Computed values

compound; space group; case; method; intrinsic resistivity at 300 K [μΩ cm]
Cu2SrGe; R-3m, #166; on the lattice of SrCu2Sn; GGA-PBEsol; 32
CaYS2; P4/mmm; -; GGA-PBEsol; 16